Computed values

In the lab, BeSiN2 (Pna21) shows a = 2.869, c = 4.668 Å (mean value; basic cell, superstructure ignored, on the paper's own axes) and a density of 3.24 g/cm³ (298 K, X-ray). At the r2SCAN level, orthorhombic beryllium silicon nitride shows a length of lattice vector a of 4.971 angstrom, a b of 5.741 angstrom, a length of lattice vector c of 4.673 angstrom, a volumetric mass density of 3.243 g/cc, a mean nearest-neighbour (NN) spacing of 1.742 angstrom and a d_min(Be–first shell) of 1.760 angstrom.
According to MACE-MPA-0 (machine-learned potential), IrRh [R-3m] has a cell volume per atom of 14.2 Å³/atom.
At the r2SCAN level, ordered CGe0.4Si0.6 [#44] (remark: doubtful) shows a length of lattice vector c of 30.41 angstrom.
At the MS-B86bl level, Ni7Al [I4/mmm] (+0.75% biaxial strain in the (100) plane) shows a DOS within ~0.2 eV of E_F of 0.945 states/eV per atom, a spin polarization near E_F of -54.66 % and a highest spin magnetic moment among all atomic sites of 0.683 μB.
At the LDA level, K2TlInO4 [#10] (remark: doubtful) shows a hole conductivity effective mass (directional harmonic mean) of 1.325 m0.
According to r2SCAN, CmPt2 [#227] has a net magnetization of 2.35 μB per atom.
At the r2SCAN level, Ni3RhZr8 [#89] shows a ΔH_f of -0.39 eV/atom.
According to r2SCAN, ordered LiAl0.5Ga0.5I4 [#5] (+1.5% strain applied along the [001] axis) has a cell volume per atom of 41.6 Å³/atom.